First-principles data

With ωB97M-V/SMD//B3LYP-D4 with no outer waters, we obtain for aqueous [TaOF4(OH)]²⁻ (octahedral, singlet) a lowest Wiberg bond order from Ta to F of 0.42, a highest Wiberg bond order from Ta to F of 0.59, a Wiberg bond order from Ta to oxo of 1.55 and a Wiberg bond order from Ta to hydroxide of 0.76.